Simulation summary

formula & space group & system & theory & remark & result \\
\hline
amorphous In-Ga-Zn oxide (In:Ga:Zn = 3:1:1) & - & O atom (of a hydroxyl; neighbours In at 2.10 Å (which has 6 O), In at 2.11 Å (5 O), In at 2.25 Å (6 O); H at 0.991 Å; 0.99 Å from the defect) at interstitial H (charge +1; as a hydroxyl; nearest metals In at 2.3 Å, In at 2.6 Å, In at 2.7 Å, In at 2.9 Å and In at 3.3 Å) & LAK on r²SCAN geometries & such values missed their lab check; a learned potential made the glass; includes a lasting rearrangement of the glass & C_Q(¹⁷O) -5.11 MHz; electric field gradient asymmetry parameter 0.26 \\
diamond cubic Si & Fd-3m & C on Si's site next to Te on Si's site, net spin 1 μB at charge +1 and 0 μB at charge 0 & HISS & this method missed its lab check & charge-state transition level (1+/0) referenced to the VBM 0.81 eV; charge-state transition level (1+/0) under the CBM 0.62 eV \\
O/Ru(0001) at θ = 1/4 ML, hcp hollow sites, (2×2) & - & band of the Ru-O stretch of O bonded to three Ru and Si (one mode per cell) at the reacting site after the step SiMe3(NMe2) → SiMe3* + NMe2*, A_cell = 1.0 nm² & r²SCAN+rVV10 & such values missed their lab check in r2SCAN+rVV10; the product may have lower forms & harmonic frequency 347 1/cm; harmonic wavenumber after deuteration (H → D) 329 1/cm \\
zinc blende GeSi & - & point defect S_{Ge}, modeled as ordered, uncharged defects at 1E20/cm³ & r²SCAN + T-matrix and Boltzmann transport & this method missed its lab check; rough, as its electronic state depends on the k-points; the real, disordered material conducts heat much less well; rough, as a distortion around the defect is nearly unstable; sensitive to a small gap between the defect's levels & lattice thermal conductivity κL at 200 K 28.6 W m-1 K-1; lattice thermal conductivity κL at 400 K 20.0 W m-1 K-1; lattice thermal conductivity κL at 600 K 16.1 W m-1 K-1 \\
a single Pd adatom on Rh(100) & - & - & GGA-PBEsol & the same calculation in r2SCAN+rVV10 missed its lab check on barriers & hopping barrier along the easiest diffusion direction 0.826 eV \\
clean (100) facet of TiN & - & ordered monolayer of the thiol C7H8S (R-SH → RS* + ½ H2, R = benzyl), coverage 3.74 molecules nm⁻², 1 per surface cell & rev-vdW-DF2 & this kind of calculation missed its lab check; such tilts were far too large & tail-group tilt (from surface normal) 48 degrees \\
one extra Mn atom in porous carbon-doped silicon oxide (SiCOH) with two methyl groups for each three Si & - & charge state q = 0, lowest-energy site per supercell, averaged over supercells & DD-PBE0 on r²SCAN geometries & not checked against measurements; the glass is a bond-switching model & dissolution energy with respect to a free Mn atom -0.47 eV \\
Ni3Si & Pm-3m & Ge migration by the interstitial mechanism & r²SCAN & not checked against measurements & migration barrier within the (100) plane 0.81 eV; activation energy for migration in three dimensions 1.25 eV; solution energy at the highest saddle point, relative to bulk Ge 4.73 eV \\
regular Si-Si bond with added F near the interface of Si4O5N2 on Si(001) & - & depth in a-Si4O5N2 = 0.1 Å, relative to interface 2 & TASK & one site in one model; shallow levels aren't counted; the defect moves or rebonds away from this site; includes a wider rearrangement of the stack; its depth differs with its charge & stable charge state q for EF = EV (Si) 1 e; defect charge state with the Fermi level at the Si conduction band edge -1 e \\
an extra Sn atom in amorphous MoN & - & relaxed from the largest voids, mean over sites & r²SCAN & a learned potential made the glass & Bader charge of Sn at the transition state of the easiest hop 0.78 e; volume of the Bader basin of Sn at the easiest hop's saddle 17.8 Å³; magnetic moment of Sn at the easiest hop's saddle 0 μ_B; NN distance of Sn (saddle point, lowest-barrier hop) 2.17 Å \\
aniline adsorbed on bare tetragonal SrTiO3(001), TiO2-ended & - & non-dissociative adsorption, θ = 0.83 nm⁻² & r²SCAN+rVV10 & the real surface's reconstruction is left out & length of the shortest adsorbate-to-surface N-Ti bond 2.29 Å; largest change in carbon-nitrogen bond length on adsorption 0.032 Å; largest C-C bond length change upon adsorption -0.012 Å \\
MgZnSe2 & P-4m2 & interstitial K, an ordered alloy & r²SCAN+rVV10 & - & dNN(K–Se) at q = 0 2.87 Å \\
CuAl2 & I4/mcm & randomly placed P atoms on Al sites, 11.9 per 100 lattice sites, or 18% of the Al sites, atoms at rest, averaged over directions & r²SCAN + Kubo-Greenwood on PBEsol geometries & many defects may have changed form on relaxing; not fully relaxed & residual electrical resistivity 67.3 μΩ·cm; residual resistivity per unit defect concentration 5.7 μΩ cm per % of sites \\
hydroxylated monoclinic HfO2(-111) surface bearing 2.3 terminal OH and 2.3 bridging OH per nm² & - & reaction O-InMe2* + H2O → O-InMe(OH)* + CH4 (co-reactant's ligand exchange; following O-H* + InMe3 → O-InMe2* + CH4; the grafted In is bonded to one O and one OH of the surface), lateral cell size 1.31 nm² & r²SCAN+rVV10 & - & TS bond length of the new H-C bond 1.36 Å; TS bond length of the new In-O bond 3.13 Å; saddle-point distance R(O···H) of the bond broken in the reaction 1.29 Å; saddle-point distance R(In···C) of the bond broken in the reaction 2.38 Å; imaginary wavenumber of the transition state (lower limit) 1085 1/cm \\
BN & F-43m & N on B's site, charge 0, C3v symmetry & PBEsol at r²SCAN's lattice & - & ⟨d(N–N)⟩ over 3 N neighbors of the defect N 1.434 Å \\
metal-insulator-metal stack (amorphous HfO2, TiN(001) electrodes) & - & O atom (bonded to 3 Hf at 1.99 to 2.31 Å; 2.7 Å from the defect's centre; 4.0 Å into the amorphous HfO2 from the electrode's outer plane) at interstitial O (1.9 Å into the amorphous HfO2 from the electrode's outer plane) in a stack & r²SCAN ΔSCF & atoms' shifts narrowly missed their lab check; one small model of the interface; the stack has a lower, rebuilt form; includes a wider rearrangement of the stack; atoms move off their sites; the shift's zero is unsure by a few tenths of an eV & O 1s CLS vs. the mean BE 3–5.5 Å from the metal in defect-free a-HfO2 -0.68 eV \\
gas-phase protolysis WHCp2Cl + HCl → WCp2Cl2 + H2 & - & - & ωB97M-V//ωB97X-D3(BJ) & this method missed its lab check on transition metals' reaction enthalpies & reaction enthalpy ΔHr (298 K) -41.8 kJ mol⁻¹; reaction Gibbs energy ΔrG at 100 °C and 1 bar -29.1 kJ mol⁻¹; reaction Gibbs energy ΔrG at 200 °C and 1 bar -26.0 kJ mol⁻¹; reaction Gibbs energy ΔrG at 300 °C and 1 bar -23.1 kJ mol⁻¹; reaction Gibbs energy ΔrG at 400 °C and 1 bar -20.3 kJ mol⁻¹ \\
SiO2 (amorphous, surface OH: 4.1 nm⁻²) & - & band of the symmetric C-H stretch of CH3 bonded to C (one mode per cell) at the reacting site after the step O-H* + O-Si(nPr)Cl2* → (O)2Si(nPr)Cl* + HCl (earlier: Si(nPr)Cl3 binds at O-H and loses Cl as HCl), A_cell = 1.5 nm² & GGA-PBEsol & not checked against measurements; one small patch, and a learned potential made the glass; the product may have lower forms & infrared intensity I⊥ (per cell, field perpendicular to the surface plane) 6.0 km/mol \\
model 2 of an amorphous SiO2 film on amorphous InGaZnO4 & - & Si atom (bonded to 3 O at 1.59 to 1.64 Å and 1 F at 1.62 Å; bonded to the added F; 0.5 Å into the amorphous SiO2 from the interface) at an O vacancy with added H and F (charge +2; 0.9 Å into the amorphous InGaZnO4 from the interface) in a stack & r²SCAN ΔSCF on HSE06 geometries & atoms' shifts narrowly missed their lab check; one small model of the interface; the frozen core made Si's shifts 12% too large in test molecules & Si 2p core-level shift relative to the same atom in the defect-free structure 1.66 eV \\
amorphous In-Ga-Zn oxide (In:Ga:Zn = 1:3:2) & - & O atom (bonded to 1 In and 2 Ga; 2.91 Å from the defect) at an O vacancy holding one H (charge +1; as H on metal; the missing O was bonded to 2 Ga and 1 Zn; nearest metals Ga at 1.8 Å, Ga at 1.9 Å, Zn at 2.2 Å, Ga at 2.9 Å and Zn at 3.4 Å) & r²SCAN & such values missed their lab check; a learned potential made the glass & C_Q(¹⁷O) 4.63 MHz; electric field gradient asymmetry parameter 0.24 \\
bare (110) face of InAs & - & N atom (in C2H6N; bonded to 2 C, and to In of the surface) of the adsorbed product of the step SiMe3(NMe2) → SiMe3* + NMe2*, areal coverage of 0.64 per square nanometer & r²SCAN on r²SCAN+rVV10 geometries & the product may have lower forms & ground-state QTAIM charge of N -1.25 e; q_Bader(N) with the core hole (hole charge included) -1.19 e; Bader electrons gained by the adsorbate upon core-hole creation (overestimates the charge transfer) 0.35 \\
4H-silicon carbide & - & point defect Ru_{i}, net spin moment: 1 μB for charge +1, 0 μB for charge 0, metastable defect configuration for charge +1 & DD-r²SCAN & one charge is never the lowest (negative U) & charge-state transition level (1+/0) referenced to the VBM 1.67 eV; charge-state transition level (1+/0) under the CBM 1.83 eV \\
clean α-Al2O3(0001) surface & - & surface Al atom (bonded to 3 O, and to Cl of the adsorbate; 0.4 Å above the adsorbate-free surface's top heavy atom; one of 3 alike) beside intact adsorbed GaCl3, areal coverage of 0.73 per square nanometer & HSE06 ΔSCF on r²SCAN+rVV10 geometries & its lab check passed, but had no case like this; its calibration, in a metal, may not carry over & Al 2p3/2 core-level binding energy (CLBE, from the surface's pre-adsorption vacuum level, aligned to one measured peak) 79.05 eV \\
gaseous GeMe(OMe)3 & - & name: trimethoxy(methyl)germane & G0W0@ωB97X-D3(BJ)//ωB97X-D3(BJ) & - & negative of the energy of occupied level 13 relative to vacuum, counted from the highest, degenerate levels grouped 18.0 eV \\